DFT results

With r2SCAN+rVV10, we obtain for a self-standing TiO2(111) film of 4 cationic layers derived from the bulk brookite structure (hkl relative to a 9.2 Å × 5.4 Å × 5.1 Å cell, unpassivated) (remark: not checked against measurements) a surface stress along the 7.47 Å cell edge (tensile positive) of 0.75 N/m, a surface stress σs perpendicular to the 7.47 Å cell vector (negative if compressive) of -0.31 N/m and a shear surface stress along the 7.47 Å cell edge (absolute value) of 0.23 N/m.